DFT results

With r2SCAN on HSE06 geometries, we obtain for a nearest-neighbor P_Si–Hf_Si pair in beta-silicon nitride (charge 0, spin 1/2, about C1 symmetry, nucleus: Si with 4 N at 1.66 to 1.74 Å, 3.05 Å from the atom with the most spin) (remark: this charge is never the stable one; the isotropic part lacks core polarization) a ²⁹Si a_iso of -42.4 MHz and a b(²⁹Si) (A∥ = a + 2b) of -2.27 MHz.

Calculations on the short-circuited RuAl(001)/wz-Al0.67Sc0.33N(0001)/RuAl(001) heterostructure with each electrode terminated by its Ru plane (8 cation planes thick, ordered alloy with zigzag chains of the rarer cation, CsCl-type RuAl strained to fit the film, abrupt single-domain model, polarized from bottom to top, with one N moved from the film's outermost layer into the electrode at the bottom interface, one per 83 Å², neutral cell, planes counted from the interface that the polarization points away from) with r2SCAN+rVV10 (remark: not checked against measurements; the electrode is strained by up to 5.5%) yield a Fermi-level density of states of cation layer 1 of 0.051 per eV per cation, a Fermi-level density of states of cation layer 2 of 0.0064 per eV per cation, a Fermi-level density of states of cation layer 3 of 0.00065 per eV per cation, a Fermi-level density of states of cation layer 4 of 0.00011 per eV per cation, a Fermi-level density of states of cation layer 5 of 0.00015 per eV per cation and a Fermi-level density of states of cation layer 6 of 0.00086 per eV per cation.